Calculated properties

When Mo on Al's site paired with one Al vacancy in Al8Mo3 in C2/m (cell with β = 101°) is calculated with r2SCAN (remark: this method missed its lab check on diffusion in compounds; uses lower magnetic states in which it wasn't relaxed), the effective formation energy (stoichiometric crystal at 300 °C) is 2.69 eV.
When the Si adatom on the Si-terminated (111) surface of CsCl-type OsSi (unreconstructed surface, lowest-energy termination) is calculated with r2SCAN (remark: not checked against measurements; this ideal face wouldn't be stable in equilibrium; uses lower magnetic states in which it wasn't relaxed), the effective formation energy (against the bulk, stoichiometric crystal at 300 °C) is 0.07 eV.
When the Cu vacancy on Al/Cu-terminated D513 Cu2Al3(11-20) (ideal cut) is calculated with RPBE (remark: not checked against measurements; this ideal face wouldn't be stable in equilibrium), the effective formation energy (against the bulk, stoichiometric crystal at 300 °C) is 0.44 eV.
We ran r2SCAN on a single Al adatom on the Ca-terminated (111) surface of C15-Al<sub>2</sub>Ca (surface reconstructed within the as-cleaved cell, lowest-energy structure found) (remark: not checked against measurements; uses lower magnetic states in which it wasn't relaxed; this form of the face wouldn't be stable in equilibrium) and found that its effective formation energy (against the bulk, stoichiometric crystal at 300 °C) is 0.90 eV.
We ran RPBE on the Si vacancy on Ni/Si-terminated δ-Ni2Si(001) (unreconstructed surface, lowest-energy termination) (remark: not checked against measurements; its lowest form is Si vacancy plus Ni vacancy plus Ni adatom; a lower form of the defect may exist; may not be converged with the cell's size; this ideal face wouldn't be stable in equilibrium) and found that its effective formation energy (against the bulk, stoichiometric crystal at 300 °C) is -0.21 eV.
We ran PBEsol on the aluminum adatom on the zirconium-terminated (10-10) face of Zr<sub>4</sub>Al<sub>3</sub> in the P6/mmm structure (unreconstructed surface, lowest-energy termination) (remark: not checked against measurements) and found that its effective formation energy (against the bulk, stoichiometric crystal at 300 °C) is 0.70 eV.
We ran RPBE on a single Al vacancy at the Al-terminated RhAl(111) surface (CsCl type) (unreconstructed surface, lowest-energy termination) (remark: not checked against measurements; this ideal face wouldn't be stable in equilibrium) and found that its effective formation energy (against the bulk, stoichiometric crystal at 300 °C) is 0.45 eV.
When an Au self-interstitial (Au<sub>i</sub>) in AuAl<sub>2</sub> in Fm-3m is calculated with r2SCAN (remark: not checked against measurements), the effective formation energy (stoichiometric crystal at 300 °C) is 1.48 eV.
When a Si self-interstitial (Si<sub>i</sub>) in TiSi<sub>2</sub> in Cmcm is calculated with r2SCAN (remark: not checked against measurements), the effective formation energy (stoichiometric crystal at 300 °C) is 4.26 eV.
When the Mo adatom on Al-terminated A15 Mo3Al(111) (ideal cut, lowest-energy termination) is calculated with PBEsol (remark: not checked against measurements; its lowest form is Mo on Al's site plus Al adatom; this ideal face wouldn't be stable in equilibrium), the effective formation energy (against the bulk, stoichiometric crystal at 300 °C) is -0.08 eV.
We ran PBEsol on the Al adatom on Al-terminated D019 Al3Y(10-11) (unreconstructed surface, lowest-energy termination) (remark: not checked against measurements; this ideal face wouldn't be stable in equilibrium) and found that its effective formation energy (against the bulk, stoichiometric crystal at 300 °C) is 0.17 eV.
When the Al vacancy on Al-terminated L10 TiAl(001) (unreconstructed surface, lowest-energy termination) is calculated with PBEsol (remark: not checked against measurements), the effective formation energy (against the bulk, stoichiometric crystal at 300 °C) is 0.77 eV.
We ran RPBE on the Al adatom on Al-terminated Cmmm Al2Ti(110) (no reconstruction, termination of lowest surface energy, lattice parameters a < b) (remark: not checked against measurements; uses lower magnetic states in which it wasn't relaxed; this ideal face wouldn't be stable in equilibrium) and found that its effective formation energy (against the bulk, stoichiometric crystal at 300 °C) is 0.09 eV.
When the Al vacancy on Al/Li-terminated L12 Al3Li(110) (top atoms shifted to the lowest form found in the cut's own cell) is calculated with r2SCAN (remark: not checked against measurements; this form of the face wouldn't be stable in equilibrium), the effective formation energy (against the bulk, stoichiometric crystal at 300 °C) is 0.10 eV.
When the Al adatom on Al/Sc-terminated C15 Al2Sc(110) (unreconstructed surface, lowest-energy termination) is calculated with r2SCAN (remark: not checked against measurements; uses lower magnetic states in which it wasn't relaxed; this ideal face wouldn't be stable in equilibrium), the effective formation energy (against the bulk, stoichiometric crystal at 300 °C) is -0.10 eV.
We ran RPBE on the Ru vacancy on the Ru/Si-terminated (211) surface of CsCl-type RuSi (unreconstructed surface) (remark: not checked against measurements; this ideal face wouldn't be stable in equilibrium) and found that its effective formation energy (against the bulk, stoichiometric crystal at 300 °C) is -0.46 eV.
When a Rh self-interstitial (Rh<sub>i</sub>) in RhSi in P2<sub>1</sub>3 is calculated with RPBE (remark: not checked against measurements), the effective formation energy (stoichiometric crystal at 300 °C) is 3.74 eV.
When a Si self-interstitial (Si<sub>i</sub>) in LaSi<sub>2</sub> in I4<sub>1</sub>/amd is calculated with RPBE (remark: not checked against measurements), the effective formation energy (stoichiometric crystal at 300 °C) is 2.28 eV.
When the Pt vacancy on Si-terminated I4/mmm Pt2Si(001) (unreconstructed surface, lowest-energy termination) is calculated with r2SCAN (remark: not checked against measurements; this ideal face wouldn't be stable in equilibrium), the effective formation energy (against the bulk, stoichiometric crystal at 300 °C) is 1.02 eV.
When a Ni monovacancy (VNi) in Ni<sub>5</sub>Al<sub>3</sub> in Cmmm (with lattice parameters ordered a < b) is calculated with r2SCAN (remark: this method missed its lab check on diffusion in compounds), the effective formation energy (stoichiometric crystal at 300 °C) is 1.07 eV.
When atomic Al(ads) on the Al/Zr-terminated (001) plane of CrB-type ZrAl (unreconstructed surface) is calculated with r2SCAN (remark: not checked against measurements; may include the magnetism of the slab's underside; uses lower magnetic states in which it wasn't relaxed; this ideal face wouldn't be stable in equilibrium), the effective formation energy (against the bulk, stoichiometric crystal at 300 °C) is -0.24 eV.
When the Ru adatom on Ru/Si-terminated Pnma Ru2Si(010) (unreconstructed surface) is calculated with r2SCAN (remark: not checked against measurements; its lowest form is Ru on Si's site plus Si adatom; may include the magnetism of the slab's underside; uses lower magnetic states in which it wasn't relaxed; this ideal face wouldn't be stable in equilibrium), the effective formation energy (against the bulk, stoichiometric crystal at 300 °C) is 1.34 eV.
When Ti vacancy in Ti5Si3 in P63/mcm is calculated with RPBE (remark: the same calculation in r2SCAN missed its lab check on diffusion in compounds), the effective formation energy (stoichiometric crystal at 300 °C) is 2.51 eV.
We ran PBEsol on Al–vacancy pair on the Lu sublattice in Al<sub>3</sub>Lu in Pm-3m (remark: the same calculation in r2SCAN missed its lab check on diffusion in compounds) and found that its effective formation energy (stoichiometric crystal at 300 °C) is 2.90 eV.
We ran r2SCAN on a Ni self-interstitial (Ni<sub>i</sub>) in Ni<sub>3</sub>Si in Pm-3m (remark: not checked against measurements; uses lower magnetic states in which it wasn't relaxed) and found that its effective formation energy (stoichiometric crystal at 300 °C) is 3.60 eV.
We ran PBEsol on tantalum–silicon divacancy in TaSi<sub>2</sub> in P6<sub>2</sub>22 (remark: the same calculation in r2SCAN missed its lab check on diffusion in compounds) and found that its effective formation energy (stoichiometric crystal at 300 °C) is 4.12 eV.
We ran RPBE on Al–vacancy pair on the Y sublattice in Al<sub>2</sub>Y in Fd-3m (remark: the same calculation in r2SCAN missed its lab check on diffusion in compounds) and found that its effective formation energy (stoichiometric crystal at 300 °C) is 3.28 eV.
When the Ni adatom on Al-terminated CsCl-type NiAl(111) (ideal cut, lowest-energy termination) is calculated with RPBE (remark: not checked against measurements; this ideal face wouldn't be stable in equilibrium), the effective formation energy (against the bulk, stoichiometric crystal at 300 °C) is -0.24 eV.
We ran RPBE on the Ti vacancy at the Si-terminated TiSi(100) surface (FeB structure) (unreconstructed surface, lowest-energy termination) (remark: not checked against measurements; its lowest form is Si vacancy plus Ti vacancy plus Si adatom; a lower form of the defect may exist; uses lower magnetic states in which it wasn't relaxed; this ideal face wouldn't be stable in equilibrium) and found that its effective formation energy (against the bulk, stoichiometric crystal at 300 °C) is 0.91 eV.
We ran r2SCAN on an adatom of niobium on the C40 NbSi<sub>2</sub>(10-10) surface whose outermost layer is silicon (surface reconstructed within the as-cleaved cell, lowest-energy structure found) (remark: not checked against measurements; its lowest form is Nb on Si's site plus Si adatom; uses lower magnetic states in which it wasn't relaxed) and found that its effective formation energy (against the bulk, stoichiometric crystal at 300 °C) is 1.51 eV.
We ran r2SCAN on aluminum–zirconium divacancy in Al<sub>3</sub>Zr in Pm-3m (remark: this method missed its lab check on diffusion in compounds) and found that its effective formation energy (stoichiometric crystal at 300 °C) is 1.36 eV.
When the hafnium adatom on the mixed aluminum–hafnium termination of CrB-type HfAl(001) (unreconstructed surface) is calculated with r2SCAN (remark: not checked against measurements; its lowest form is Hf on Al's site plus Al adatom; uses lower magnetic states in which it wasn't relaxed; this ideal face wouldn't be stable in equilibrium), the effective formation energy (against the bulk, stoichiometric crystal at 300 °C) is 0.02 eV.